Q: What does PET-OMat-S (machine-learned potential) give for NiAl2 (C2/m) (-2.25% biaxial strain in the (001) plane)?
A: The energy relative to the unstrained cell is 8.250 meV/atom and the mean in-plane stress, positive in tension is -4.540 GPa.